Calculated properties

compound, space group, method, volume [Å³/atom]
hexagonal Mg14 Sb1 Zn1, P6̄m2, r²SCAN, 22